According to mBEEF, Br replacing S in WC-type hafnium monosulfide (1 in 18) (remark: doubtful: it includes the strain energy of another functional's geometry) has a substitution energy of 3.30 eV. At the PBEsol level, La replacing Y in CaYIn6 in P4/mmm (1 in 4) shows a substitution energy of -0.09 eV. At the PBEsol level, Sc replacing Zn in LiNbO3-type zinc metastannate in R3c (1 in 8) shows a substitution energy of -4.28 eV. According to r²SCAN, Ga replacing Ge (site 1 of 2) in ordered Ge0.375Si0.625 in I-42m (1 in 12) has a substitution energy of 0.52 eV. At the PET-OMat-S+D3(BJ) (machine-learned potential) level, Si substituting for In (site 3 of 7) in In7NP6 in Cm (1 in 21) shows a substitution energy of 0.12 eV. According to SOGGA, Zr replacing Y in LaYPd6 in P4/mmm (1 in 4) (remark: doubtful) has a substitution energy of -0.21 eV. At the HSE06 level, Au replacing Ag (next to 4 Ag, 5 Co and 3 Cu) in Co2Ag2Cu3 in Cm (1 in 10) (remark: doubtful: it includes the strain energy of another functional's geometry) shows a substitution energy of -0.86 eV. According to r²SCAN, Ga replacing Ti in TiSi2C3 in P3m1 (1 in 9) has a substitution energy of 2.36 eV. According to r²SCAN, In replacing Si in TiIrCoSi in F-43m (1 in 8) (remark: not the ground state) has a substitution energy of 1.30 eV. At the r2SCAN+rVV10 level, Pt replacing Ni in NiGe (nickel germanide) in P4/nmm (1 in 16) (remark: doubtful: it includes the strain energy of another functional's geometry) shows a substitution energy of -0.21 eV. According to r²SCAN, W replacing Ti in C11b Ti2Pd (1 in 18) (remark: doubtful) has a substitution energy of 1.30 eV. According to PBEsol, Cl replacing Te (next to 1 Cd and 3 Zn) in Cd3HgZn2Te6 in Pm (1 in 12) has a substitution energy of 0.44 eV.